| Formula | Space group | Case | Functional | Remark | Volume [Å³/atom] |
|---|---|---|---|---|---|
| Pd2Au3Ni3 | C222, orthorhombic | - | optPBE-vdW | - | 15 |
| AgH3NI | P21/m | - | r2SCAN | - | 16 |
| Li2SiS3 | Cmc21 | at 4 GPa | WC | - | 18 |
| Pt2Ta5Zr | P-4m2, tetragonal | - | EAM (force field) | - | 19 |
| ordered In0.5Al0.25Ga0.25S | P1, triclinic | - | PBEsol | - | 23 |
| ZnCuAuHf | F-43m, cubic | - | HSE06 | - | 16 |
| CdZnTe2 | R3m | - | r2SCAN | - | 32 |
| Ru2GeZn | P4/mmm, tetragonal | - | r2SCAN | - | 13 |
| ScSbNi2O6 | R3 | -1.5% biaxial strain in the (11-20) plane | SevenNet-l3i5 (machine-learned potential) | not the ground state | 11 |
| PbGe5Si2 | Pmm2, orthorhombic | - | PBEsol | - | 24 |
| CuRhTiSi2 | I-4m2, tetragonal | - | revTPSS | - | 14 |
| Ag3Si2 | R-3m | - | AM05 | - | 16 |
| AuInSb2 | Pmm2, orthorhombic | - | PBEsol | - | 24 |
| Na2GeBr4 | Cmmm | - | PBEsol | - | 29 |
| TiNbVW | F-43m | - | r2SCAN | - | 16 |
| CsBrF2 | C2/m, monoclinic | - | r²SCANh | - | 31 |
| ThCs2I6 | P-3m1, trigonal | - | PBEsol | - | 46 |
| AlPd3 | I4/mcm, tetragonal | - | r2SCAN | - | 15 |
| ordered Sc2Hf0.5Zr0.5Co3 | I4/mmm, tetragonal | - | r2SCAN | - | 16 |
| MnNb5 | Cmmm, orthorhombic | - | PBEsol | - | 16 |
| Sn3Ge5 | P-4m2 | +0.75% biaxial strain in the (110) plane | HSE06 | - | 28 |
| Zn6AuPdIr4 | I4/mmm, tetragonal | - | r2SCAN | - | 14 |
| Cr2NiPtN | P4/mmm | - | HISS | doubtful | 13 |
| CsRbK2CuAs2 | R3m | - | r2SCAN | - | 39 |